First-principles data

We ran r2SCAN meta-GGA on a (1 0 1̄) slab of CaMg₂NiGe₃ (C2/m) (spin-unpolarized) and found that its E_vac − EF is 3.32 eV.
When a (011̄5) slab of Fe₃Co₄Si (R3̄m) is calculated with r2SCAN meta-GGA, the E_vac − EF is 4.26 eV.
We ran r2SCAN+rVV10 on the (3-2-12) surface of La3NiAu3 (R-3) (no spin) and found that its E_vac − EF is 2.98 eV.
When a (1 1 0) slab of W₃Mo (Fm3̄m) is calculated with r2SCAN meta-GGA, the E_vac − EF is 4.79 eV.
We ran r2SCAN meta-GGA on a (112̄2) slab of HfZr (P6̄m2) and found that its E_vac − EF is 3.43 eV.
We ran r2SCAN meta-GGA on a (3 0 1) slab of Ta₂Au (P4₂/mnm) and found that its E_vac − EF is 4.00 eV.
When a (2 2 1) slab of Nb₃P (Pm3̄n) is calculated with r2SCAN meta-GGA, the E_vac − EF is 3.65 eV.
We ran r2SCAN meta-GGA on a (1 1 0) slab of Ta₄GeB (P4/mcc) and found that its E_vac − EF is 3.99 eV.